- defective monoclinic ZrO2 (P21/c) containing non-charge-compensated O vacancies, 1.56% of O sites, Zr32O63 supercell, zero stress: HSE06 on r²SCAN+rVV10 geometries (remark: not checked against measurements) calculated energy gap (counting any defect levels) 2.20 eV
- cristobalite-like germanium diselenide (space group I-42d, no. 122), Zn incorporated on the Ge sublattice: DD-RSH-CAM (remark: a further charge may be stable) most positive thermodynamically stable charge state 0.00 e, minimum stable charge state -2 e
- the gas-phase reaction Zn(C2H5)(acac) → Zn(C2H5)(CH3) + CH3C(O)CHCO, acac: acetylacetonate: RPBE//PBE0-D3(BJ) (remark: the same calculation in ωB97M-V missed its lab check on main-group barriers; a bond opens before this saddle, over an unknown barrier) Eyring activation enthalpy at 298 K (single step) 208.9 kJ mol⁻¹
- CH2C(C)CH2 on the (0001) surface of ruthenium: r²SCAN+rVV10//rev-vdW-DF2 (remark: the same calculation in rev-vdW-DF2 missed its lab check) formation energy relative to CH4(g) and H2(g) 3.51 eV
- oxygen vacancy near the a-HfO2/a-InGa3Zn2O8 interface, interface 1, depth 0.7 Å into a-InGa3Zn2O8, CN(Ga) = 1, CN(Hf) = 1, CN(Zn) = 1: HISS (remark: one site in one model; a nearby site is lower; a lower state of another sort isn't counted; includes a wider rearrangement of the stack; not converged with the cell's size; a lower structure may be missing; the same calculation in HSE06 missed its lab check) U_eff (q = +1) -1.52 eV
- Ta(NtBu)(NEt2)3 adsorbed on Si(100)-(2×1), with one H on each dimer atom, molecularly adsorbed at 0.42 per nm²: RPBE-D3//r²SCAN+rVV10 (remark: not checked against measurements) E_ad (negative values indicate attraction to the surface) -0.69 eV
- amorphous SiO2 with 4.1 OH per nm², reaction [C4H10O2Si]H* + MoCl5 → [C4H10O2Si]MoCl4* + HCl at a full inhibitor layer of butyltrihydroxysilane (bound by Si(nBu)(OH)3 + H* → SiC4H11O2* + H2O; 2.8 per nm²), less one molecule per cell,, 1.45 nm² cell: r²SCAN+rVV10 (remark: not checked against measurements; an unconfirmed saddle; one patch of a glass that a learned potential made; the slab has a lower form) apparent barrier (transition state vs. separated reactants) -0.24 eV, energy barrier with respect to the adsorbed state 1.16 eV
- bare (110)-oriented tungsten surface, surface W atom (bonded to 10 W, and to 2 F of the adsorbate; level with the adsorbate-free surface's top heavy atom) beside reacted SF6 (split into FS (on W) and 5 × F (on W)), surface coverage 0.88 nm⁻²: r²SCAN+rVV10 (remark: other products may be lower) d_min(W–W) 2.66 Å, d_max(W–W) 3.28 Å, minimum substrate–adsorbate bond length d(W–F) 2.11 Å, maximum bond length r_max(W–F_ads) 2.37 Å
- the sublimation 1/2 Ga2(C4H7O2)2(Et)4(s) → GaC8H17O2(g) (C4H7O2 has SMILES CC(=O)C(C)[O-]), molecular crystal, space group P-1, 2 formula units per primitive cell, hypothetical packing copied from the Al analogue, an ordered model of a disordered crystal: PBE0-D4//rev-vdW-DF2 (remark: the same calculation in rev-vdW-DF2 missed its lab check on differences between like compounds) sublimation energy at 0 K without ZPE 116.8 kJ mol⁻¹, heat of sublimation at 298 K (approximated as static energy − 2RT) 111.8 kJ mol⁻¹
- freestanding (-101)-oriented monoclinic HfO2 (P21/c) thin film with a thickness of 8 cation layers, 4 H2O adsorbed on each surface per 35 Å² cell: r²SCAN on r²SCAN+rVV10 geometries (remark: not checked against measurements) E_form from bulk monoclinic P21/c and free molecular H2O at 0 K -156.3 meV per cation
- electron-attachment-induced cleavage of vapor-phase SiOI into neutral SiI and the atomic oxygen anion: PBE0-D3(BJ)//ωB97X-D3(BJ) (remark: not checked against measurements) thermochemical threshold at 0 K 4.15 eV
- adsorbed CH3CH2CH2 on Al/Ni-terminated NiAl(110): rev-vdW-DF2 shortest adsorbate-to-substrate C–Al bond distance 2.09 Å, shortest adsorbate-to-substrate C–Ni bond distance 2.36 Å, longest C-C bond length in the adsorbate 1.54 Å
- amorphous gallium-zinc oxide (5:1 Ga:Zn), O atom (bonded to 3 Ga; 3.48 Å from the defect) at an O vacancy (charge 0; the missing O was bonded to 3 Ga; nearest metals Ga at 1.4 Å, Ga at 1.5 Å, Ga at 2.1 Å, Ga at 3.2 Å and Ga at 3.3 Å): HSE06 on r²SCAN geometries (remark: such values missed their lab check; a learned potential made the glass; the sign means little, as η is near 1) ¹⁷O quadrupolar coupling constant C_Q 4.15 MHz
- InGaZnO4 (amorphous, bare surface), surface In atom (bonded to 4 O, and to O of the adsorbate; 1.1 Å below the adsorbate-free surface's top heavy atom) beside reacted HCOOH (split into CHO2 (on In and Zn) and H (on O)), surface coverage 0.86 nm⁻²: PBEsol ΔSCF on r²SCAN+rVV10 geometries (remark: its lab check passed, but had no case like this; one small patch, and a learned potential made the glass; other products may be lower) ΔE_B(In 3d5/2) relative to the substrate line 0.48 eV
- clean Mo(110) vs. a-Si3N4 bearing 4.3 NH2/nm² and 4.3 NH/nm², initial uptake of MoCl5 after the inhibitor pyrrole (100 Pa; a layer with a one-molecule gap in each cell wherever it stays), precursor pressure at the surface 10 Pa: transition-state theory on rev-vdW-DF2//r²SCAN+rVV10 (no better than guessing on published processes) (remark: this method missed its lab check on sticking probabilities; first steps on ideal surfaces, not a film's selectivity; one patch of a glass that a learned potential made; the limits are for a further step that takes 1 s or no time; the slab has a lower form; this approach missed its lab check on selectivity; uptake on Mo(110) is rough; uptake on Si3N4 is rough) log10 uptake-rate ratio, Mo(110) over Si3N4, at 550 °C (lower bound) -0.9, upper bound for the uptake rate on Mo(110) relative to that on Si3N4, as log10, at 550 °C 1.4
- ZrN(100)-supported In_5 cluster (bare support), unreacted with the surface: r²SCAN+rVV10 (remark: this method missed its lab check; the program warned about an electronic state) energy of the heaped or upright form less the flat-lying form 0.49 eV
- the aqueous cleavage of the Si-O bond of Si(OSiH3)(OH)2-OH (a cluster model of SiO2) by HF, 3 further explicit waters, etchant at 1 mol/L, associative path: ωB97M-V/C-PCM//B3LYP-D4 (remark: this method missed its lab check) ΔG(TS3, Si–O cleavage) vs. separated reactants at 25 °C 25.7 kJ mol⁻¹, G(product complex) − G(separated reactants) at 25 °C -4.8 kJ mol⁻¹
- Ru(CH3)F4/RuAl(100) (Al-terminated): RPBE//rev-vdW-DF2 (remark: the same calculation in rev-vdW-DF2 missed its lab check) energy of formation from Ru(s), CH4(g), HF(g) and H2(g) -2.93 eV
- (In, V) co-doped TiO2 in the α-PbO2 structure (1 In and 1 V on Ti sites per 8 f.u.), lowest in energy of the arrangements tried, cell shape and volume relaxed, space group P1: r²SCAN+rVV10 (remark: not checked against measurements; the α-PbO2-type cell's phonons weren't tested) shortest unit-cell edge 4.571 Å, length of the intermediate cell axis 4.905 Å, maximum cell edge length, max(a, b, c) 5.570 Å, volume per formula unit 31.22 Å³, maximum atomic displacement from ideal positions 0.24 Å
- Ce-doped polar orthorhombic Hf0.5Zr0.5O2 (Pca2₁) with Ce on 9.38% of cation sites, no applied stress, random alloy modelled by one Zr15Hf14Ce3O64 SQS, single-domain, axis convention: 1 the longest axis, 3 parallel to P on the fluorite-referenced branch: hybrid DFT (HSE06) (remark: not checked against measurements) piezoelectric tensor component e33 -1.43 C/m², piezoelectric tensor component e31 -1.89 C/m², piezoelectric tensor component e32 -1.56 C/m², piezoelectric tensor component e15 -0.29 C/m², piezoelectric tensor component e24 0.59 C/m²
- amorphous In-Ga-Zn oxide (In:Ga:Zn = 1:3:6), O atom (bonded to 1 Ga and 3 Zn; to 1 Ga and 2 Zn without the defect; 2.55 Å from the defect) at interstitial H (charge -1; as H on metal; nearest metals Zn at 1.7 Å, Zn at 1.7 Å, Zn at 2.9 Å, Ga at 3.0 Å and Zn at 3.3 Å): LAK on r²SCAN geometries (remark: such values missed their lab check; a learned potential made the glass; usually not the lowest form at this charge; includes a lasting rearrangement of the glass; the sign means little, as η is near 1) ¹⁷O quadrupolar coupling constant C_Q 2.43 MHz
- reaction AlH(N(CH3)2)* → Al(N(CH3)2)* + H* on Al-terminated θ-CuAl2(001): optB88-vdW//rev-vdW-DF2 (remark: this method puts whole depositions too far uphill) energy change of the surface reaction, each species adsorbed on its own 0.54 eV
- zinc blende indium phosphide (space group F-43m, no. 216), vacant In site, charge -2, spin 1/2, about C3v symmetry, nucleus: P with 4 In at 2.56 to 2.58 Å, 4.08 Å from the atom with the most spin, mean of 3 alike: DD-PBE0 on HSE06 geometries (remark: the isotropic part lacks core polarization) isotropic hfcc a(³¹P) 30.3 MHz, ³¹P anisotropic hyperfine coupling constant b (A∥ = a + 2b) 15.9 MHz
- HfIrSn (space group P-62m, no. 189), r2SCAN lattice parameters and atomic positions: r²SCAN + spin-orbit coupling ρ₀λ product along a (constant mean free path approximation) 306 ×10⁻¹⁶ Ω m², resistivity–mean free path product for transport along c, constant-λ approximation 13.4 ×10⁻¹⁶ Ω m², ρλ product (constant mean free path, from the direction-averaged conductivity) 37.1 ×10⁻¹⁶ Ω m²
- splitting of Mo(CH2CHCHCH2)3* into co-products Mo(CH2CHCHCH2)2* and CH2CHCHCH2* on the (110) face of molybdenum: rev-vdW-DF2 (remark: this method missed its lab check; the barrier may be far too high, as the path may not begin at the reactant's lowest pose; no saddle, as the path falls straight to the products) maximum energy along the proposed reaction path, relative to the adsorbed reactant 0.90 eV, highest energy on the proposed pathway, relative to the vapor-phase reactant -5.31 eV
- ligand exchange [WO2(OH)2(H2O)2] + C9H7NO → [WO2(C9H6NO)(OH)(H2O)] + 2 H2O in water, ligand, in any protonation state: 8-hydroxyquinolinate: PBE0-D3(BJ)/SMD//B3LYP-D4 with no outer waters (remark: not checked against measurements, and ωB97M-V/SMD's mean absolute error on binding constants is 8.1 log units) decadic logarithm of K_eq at 25 °C 8.1
- α-germanium telluride, Pd at an interstitial site, each chemical potential set to the energy per atom of the pure element: rev-vdW-DF2 with HSE06 band edges (remark: a lower state may be missing; not checked against measurements) ΔH_f (E_F = E_VBM + E_g/2) 0.32 eV, most stable charge state with the Fermi level at midgap 0.00 e
- isolated neutral Ti–Ta diatomic system, different orbitals for different spins, lowest state found: scalar-relativistic r²SCAN ⟨S**2⟩ at r = 0.3 Å 0.76, ⟨S**2⟩ at r = 0.35 Å 0.76, ⟨S**2⟩ at r = 0.4 Å 0.76, ⟨S**2⟩ at r = 0.45 Å 0.76, ⟨S**2⟩ at r = 0.5 Å 0.76, ⟨S**2⟩ at r = 0.6 Å 0.76
- reaction PCl2(SH)(g) + e⁻ → PCl(SH)⁻(g) + Cl(g): r²SCAN-D4//ωB97X-D3(BJ) (remark: not checked against measurements) thermochemical threshold at 0 K 1.57 eV
- Rh (space group Fm-3m), interstitial I, most stable site, I taken from HI with release of H2: r²SCAN+rVV10 on rescaled r²SCAN geometries (remark: not checked against measurements; the small cell strains the interstitial, raising its energy) energy of solution ΔE_sol (ZPE not included) 8.52 eV, heat of solution with the ZPE correction calculated in r2SCAN 8.55 eV
- BHN(C(CH3)(NCH3))(CH3) on Cu(111): r²SCAN+rVV10//rev-vdW-DF2 (remark: the same calculation in rev-vdW-DF2 missed its lab check) ΔE_form (ref. BH3(g), NH3(g), CH4(g), H2(g)) 2.80 eV
- OH(ads) layer on NiSi(010) (Ni/Si-term., b < a < c), 1.16 nm² of surface per periodic cell: r²SCAN+rVV10//rev-vdW-DF2 (remark: not checked against measurements; at best metastable in rev-vdW-DF2; lies above a mixture of thinner and denser layers in rev-vdW-DF2) mean formation energy per adsorbate at 7.8 per nm², against H2O(g) and H2(g) -1.41 eV